cubic Au2TiAl (#225)
functional: r2SCAN meta-GGA
remark: not checked against measurements; the lattice has imaginary phonons at 295 K in one or more functionals
area fraction of open FS sheets: 100 %

amorphous In-Ga-Zn oxide (In:Ga:Zn = 1:1:2), O atom (bonded to 2 In, 1 Ga and 1 Zn at 1.92 to 2.38 Å), defect-free, quenched sample 3
functional: HSE06 on r2SCAN geometries
remark: such values missed their lab check; a learned potential made the glass
¹⁷O quadrupole coupling constant (C_Q): 2.18 MHz

gas-phase dissociative ionization e⁻ + YH(OEt)2 → YH(OEt)⁺ + OEt + 2 e⁻
functional: PBE0-D3(BJ)//ωB97X-D3(BJ)
remark: not checked against measurements; a structure keeps a stray imaginary mode
0 K thermochemical threshold energy: 10.34 eV

amorphous In2O3, In atom (with a share of the trapped electrons; neighbours O at 2.01, 2.15 and 2.17 Å; nearest metal In at 2.73 Å; 5.79 Å from the defect) at interstitial H (charge -1; as a hydroxyl; nearest metals In at 2.6 Å, In at 2.7 Å, In at 2.8 Å, In at 2.9 Å and In at 3.0 Å)
functional: r2SCAN meta-GGA
remark: a learned potential made the glass; metals trap two of the electrons, and in HSE06 such forms are almost never as stable as charge +1; includes a lasting rearrangement of the glass
change in atomic-sphere s occupancy Δns (same atom, with the defect minus without): 0.14

amorphous silicon oxycarbide with 9% C and no H (modelled as Si42C10O64), one CO2 molecule, at one cell's bottleneck, in a ring of 10 Si, 1 C and 9 O atoms, centred 2.43 Å from the nearest atom of the undisturbed glass, closest contact C to O 2.52 Å
functional: transition-state theory on r2SCAN+rVV10
remark: not checked against measurements; the glass is a bond-switching model; for the intact gas, which may also react with the glass; uncertain by an order of magnitude or more; a real film may be far more permeable
log10 P at 200 °C for that cell (dilute-gas permeability P in mol/(m·s·Pa)): -19.8
log10 P at 400 °C for that cell (dilute-gas permeability P in mol/(m·s·Pa)): -18.4
log10 P at 900 °C for that cell (dilute-gas permeability P in mol/(m·s·Pa)): -17.0

antipolar Pbca Hf0.5Zr0.5O2 with cation-site fractions of 12.5% W and 6.25% compensating vacancies, stress-free, Zr14Hf12W4O64 SQS supercell, one configuration
functional: r2SCAN+rVV10
remark: not checked against measurements; the polar phase is strongly distorted
energy relative to the polar orthorhombic Pca2_1 phase: 4.2 meV per formula unit

amorphous multicomponent oxide with In, Ga and Zn cations in a mole ratio of 2:1:1, O atom (bonded to 1 In, 1 Ga and 1 Zn; 3.53 Å from the defect) at an O vacancy holding one H (charge -1; as H on metal; the missing O was bonded to 1 In, 1 Ga and 1 Zn; nearest metals In at 2.2 Å, In at 2.6 Å, Ga at 3.3 Å, Zn at 3.6 Å and Ga at 3.8 Å)
functional: r2SCAN meta-GGA
remark: not checked against measurements; a learned potential made the glass; it may ionize in a larger cell; metals trap two of the electrons, and in HSE06 such forms are almost never as stable as charge +1; includes a lasting rearrangement of the glass; without the cell's charged background, about 0.2 eV higher per unit of positive charge; with the core hole its sign may differ
initial-state O 1s core-level shift (CLS) from the mean O binding energy in the defect-free film: -0.32 eV
ΔEB(O 1s, initial state) with respect to the same site in the defect-free cell: -0.04 eV

single gas-phase pair of neutral K and Rb atoms, lowest state found, referenced to the free atoms
functional: scalar-relativistic LDA
remark: not checked against measurements
energy relative to the separated atoms at R = 1.2 Å: 68.60 eV
energy relative to the separated atoms at R = 1.3 Å: 48.78 eV
energy relative to the separated atoms at R = 1.4 Å: 34.89 eV
energy relative to the separated atoms at R = 1.5 Å: 25.09 eV
energy relative to the separated atoms at R = 1.6 Å: 18.04 eV
energy relative to the separated atoms at R = 1.8 Å: 9.236 eV

FSG (SiOF) with 7 at.% F (modeled as Si36F8O68), one H2O molecule, one amorphous cell, at its Si7O7 ring bottleneck, nearest atom 2.08 Å from the center in the gas-free matrix, minimum penetrant–matrix distance H–O 2.17 Å
functional: transition-state theory on r2SCAN+rVV10
remark: not checked against measurements; the glass is a bond-switching model; one of the path's saddles is unconfirmed, so the barrier may be too low; uncertain by an order of magnitude or more; a real film may be far more permeable
log10 P at 200 °C for that cell (dilute-gas permeability P in mol/(m·s·Pa)): -16.0
log10 P at 400 °C for that cell (dilute-gas permeability P in mol/(m·s·Pa)): -15.7
log10 P at 900 °C for that cell (dilute-gas permeability P in mol/(m·s·Pa)): -15.2

pristine CoSi2(111) terminated by a complete Si–Co–Si triple layer, surface Si atom (bonded to 3 Co and 2 Si, and to N of the adsorbate; 0.1 Å above the adsorbate-free surface's top heavy atom; one of 3 alike) beside intact adsorbed Zr(NMe2)4, at a coverage of 0.91/nm²
functional: r2SCAN ΔSCF on r2SCAN+rVV10 geometries
remark: its lab check passed, but had no case like this
EB(Si 2p3/2) (EF = 0, calibrated to one experimental line): 99.36 eV
ΔBE(Si 2p3/2) vs. the substrate peak: -0.03 eV
initial-state Si 2p3/2 chemical shift referenced to the substrate signal: -0.07 eV
Si 2p3/2 core-level shift from the substrate line (final-state part only): 0.04 eV

interstitial O in amorphous Ga-Zn oxide (Ga:Zn = 1:2), at a site where it rests at charge 0 as a peroxide ion, with O bonded to Ga at 1.89 Å, Zn at 1.98 Å, and O bonded to Zn at 1.96 Å, Zn at 1.98 Å, Fermi level at the conduction band minimum, against ½O2
functional: r2SCAN meta-GGA
remark: a learned potential made the glass; not checked against measurements, and a related check on crystals missed; a single hole may be bound too weakly; one site in one model
formation energy at charge -1: -0.60 eV

the aqueous equilibrium [Zn(H2O)6]²⁺ + SO4²⁻ ⇌ [Zn(SO4)(H2O)5] + H2O, ligand, in any protonation state: sulfate
functional: ωB97M-V/SMD//B3LYP-D4 with no outer waters
remark: this method missed its lab check; the method's mean absolute error on like measurements is 8.1 log units
log₁₀ K_bind (25 °C): 9.4
standard molar Gibbs energy of reaction at 25 °C: -53.7 kJ/mol

Si dangling bond back-bonded to three O atoms near the interface of SiO2 on Si0.5Ge0.5(001) strained to Si, 3.6 Å into the amorphous SiO2 from interface 2, total charge 0, reaction: Si• + H2O → Si-OH + H
functional: HISS
remark: one path at one site in one model; an end point may not be fully relaxed; the path dips below its start; the path dips below its end; not checked against measurements
ΔE_rxn: -0.41 eV

Ta substituting for one Mo atom at a depth of 1.7 Å in Si-terminated hexagonal MoSi2(10-11)
functional: rev-vdW-DF2
remark: this method missed its lab check on pure metals
energy to replace one molybdenum atom with tantalum using the elemental solids as reservoirs: -0.06 eV
energy change on moving the impurity to this site from an equivalent site 4.6 Å below the surface: -0.13 eV

amorphous multicomponent oxide with In, Ga and Zn cations in a mole ratio of 1:2:1, O atom (neighbours Ga at 1.89 Å (which has 4 O), Ga at 1.92 Å (3 O), Ga at 1.98 Å (5 O); 2.08 Å from the defect) at an O vacancy holding one H (charge -1; as H on metal; the missing O was bonded to 3 Ga; nearest metals Ga at 1.4 Å, Zn at 2.0 Å, Ga at 2.3 Å, Zn at 3.0 Å and Ga at 3.2 Å)
functional: LAK ΔSCF on r2SCAN geometries
remark: not checked against measurements; a learned potential made the glass; metals trap two of the electrons, and in HSE06 such forms are almost never as stable as charge +1; without the cell's charged background, about 0.2 eV higher per unit of positive charge
O 1s binding energy relative to the average for oxygen in the defect-free film: 0.31 eV

Si0.5Ge0.5(100) 2×1 with a single H bonded to each dimer atom, etch step (*Si)2(*SiH)GeH + H2O(g) → (*Si)(*SiH)GeH(OH) + *SiH (H2O breaking the Ge-Si back bond), initial bond lengths at one Ge site: Ge–H 1.54 Å, Ge–Si 2.40, 2.41, 2.44 Å, cell area 1.22 nm²
functional: transition-state theory on ωB97M-V//r2SCAN+rVV10
remark: r2SCAN+rVV10 missed its lab check on barriers; one random arrangement of the alloy
lg(r/s⁻¹) per free surface site at 25 °C, starting from the gas at a pressure of 1 Torr: -26.6
lg(r/s⁻¹) per free surface site at 250 °C, starting from the gas at a pressure of 1 Torr: -14.2
lg(r/s⁻¹) per free surface site at 600 °C, starting from the gas at a pressure of 1 Torr: -7.5
log10 of the rate constant (s⁻¹) from the adsorbed state at 25 °C: -21.0
log10 of the rate constant (s⁻¹) from the adsorbed state at 250 °C: -7.2